DFT results

compound; symmetry; system; functional; result
SiTe2 (silicon ditelluride); Fdd2, No. 43; temperature: 900, bands: hse06, carriers: electrons, doping: 19; AMSET without the carriers' screening of phonons (r²SCAN's bands fitted to HSE06's, with spin-orbit coupling); "μe (AMSET, 900 K) 8 cm2/V·s; electron mobility μe at 900 K along the second-highest-mobility axis (AMSET) 9 cm2/V·s; POP share of the total electron scattering rate at 900 K (pure crystal) 92 %; electron POP scattering rate at 900 K (undoped crystal) 153.4 per ps; electron mobility at n = 10¹⁹ cm⁻³ and 900 K (AMSET) 7 cm2/V·s; electrical conductivity at an electron concentration of 10¹⁹ cm⁻³ and 900 K (AMSET) 11 S/cm"
Cd1 Pb1 S4 Si1; P2_12_12_1, No. 19; -; r²SCAN+rVV10; bulk modulus B0 35 GPa